Crystal  Space group  Case  Functional  Remark  Donor level (+1/0) above Ev [eV]
alpha-GeTe  R3m, no. 160  substitutional B on the Ge site (BGe)  G0W0 from r2SCAN + r2SCAN+rVV10 relaxation energies  spin-orbit coupling matters here, and is left out; not converged with the cell's size; not checked against measurements  0.51